First-principles data

[MACE-MPA-0 (machine-learned potential)] BaSr2AlO (P4/mmm) (remark: doubtful: the cell and its end members may not have kept one structure): Ba3AlO–Sr3AlO mixing energy (Pm-3m endmembers as reference) = 6.977 meV atom⁻¹